Simulation summary

formula  system  functional  remark  result
CoH(PF3)4/SiH2Cl2 thermal ALD of CoSi2 (CoH(PF3)4 dosed first) on Co/Si-terminated CoSi2(110)  doses: 10 Pa for 2 s then 100 Pa for 10 s, with 5 s purges  a mean-field microkinetic model on optB88-vdW//rev-vdW-DF2 (worse than guessing on published processes)  this model missed its lab check; growth from the precursor alone may be false; some by-products' volatility is assumed; saturation is unsure, as dense layers rebuild the surface; no growth of CoSi2; that may be false, as this functional puts deposition too far uphill  net Co growth per cycle (100 °C) 0.00 atoms/nm²; net Si growth per cycle (100 °C) 0.00 atoms/nm²; net Co growth per cycle (200 °C) 0.00 atoms/nm²; net Si growth per cycle (200 °C) 0.0057 atoms/nm²
thermal Co(tmeda)Cl2/SiH4 ALD process for Co on Co(0001)  doses: 10 Pa for 2 s then 100 Pa for 10 s, with 5 s purges, tmeda: tetramethylethylenediamine  a mean-field microkinetic model on rev-vdW-DF2 (worse than guessing on published processes)  this model missed its lab check; the model has no sink for the precursor's carbon, so any that stays limits growth; some by-products' volatility is assumed; saturation is unsure, as dense layers rebuild the surface; no growth of Co, with solid Si favoured; that may be false, as this functional puts deposition too far uphill; not yet steady; a gap in growth may be false, as a full layer can jam in the model  net Co growth per cycle (400 °C) 0.094 atoms/nm²
two-step thermal ALD of CoSi by exposure of Co/Si-terminated CoSi(100) to the (η⁵-C5H5)Co(CO)2 precursor and then the SiH2Cl2 co-reactant  doses: 10 Pa for 2 s then 100 Pa for 10 s, with 5 s purges  a mean-field microkinetic model on r²SCAN+rVV10//rev-vdW-DF2 (worse than guessing on published processes)  this model missed its lab check; growth from the precursor alone may be false; the model has no sink for the precursor's carbon, so any that stays limits growth; some by-products' volatility is assumed; the slab's lower magnetic state isn't used; no growth of CoSi, with solid SiC favoured; that may be false, as this functional puts deposition too far uphill  net Co growth per cycle (200 °C) 0.00 atoms/nm²; net Si growth per cycle (200 °C) 0.00 atoms/nm²